Calculated properties

Q: What does DFT-r2SCAN give for the (111) surface of Ru2CrSn (space group Fm-3m) (ending in half a plane of Ru over Cr)?
A: The work function is 4.24 eV.

Task: estimate the DFT-r2SCAN result for the (0001) surface plane of GeHfMn (space group #189) (Mn₃Ge₂-terminated, with Hf₃Ge beneath).
Answer: work function 4.32 eV

Q: What does r2SCAN+rVV10 give for the (101̄13) surface plane of Bi₁₀Te₃ (space group #166) (Bi₁₀Te₃-terminated, with Bi₁₀Te₃ beneath)?
A: The work function is 4.12 eV.

Task: estimate the DFT-r2SCAN result for the (100) surface plane of P₄Ti₇ (space group #12) (Ti-terminated, with Ti and TiP beneath).
Answer: work function 3.40 eV

Q: What does DFT-r2SCAN give for the (111) surface plane of BiPdSe (space group #198) (Bi-terminated, with Pd beneath)?
A: The work function is 4.21 eV.

Q: What does DFT-r2SCAN give for the (001) surface plane of orthorhombic CoP (P-terminated, with Co beneath)?
A: The work function is 5.12 eV.

Task: estimate the DFT-r2SCAN result for the (0001) surface plane of GeP₃ (space group #166) (Ge-terminated, with 3 P beneath).
Answer: work function 5.09 eV

Q: What does DFT-r2SCAN give for the (100) surface plane of Ba₂IrPtZn₆ (space group #225) (Ba₂Zn₂-terminated, with IrPtZn₄ beneath)?
A: The work function is 3.01 eV.

Task: estimate the DFT-r2SCAN result for the (0001) surface plane of BPrPt₄ (space group #191) (terminated by 3 Pt, with PrB₂ beneath).
Answer: work function 5.26 eV

Q: What does DFT-r2SCAN give for the (001) surface plane of Fe₇Ir (space group #123) (terminated by 2 Fe, with FeIr beneath)?
A: The work function is 3.56 eV.

Task: estimate the DFT-r2SCAN result for the (100) surface plane of PuSn₃ (space group #221) (PuSn-terminated, with 2 Sn beneath).
Answer: work function 3.43 eV

Q: What does r2SCAN+rVV10 give for the (101̄1) surface plane of Bi₃Th₅ (space group #193) (terminated by half a layer of Th, with Bi, Th, ThBi, Th, Bi, 2 Th and Bi beneath)?
A: The work function is 3.28 eV.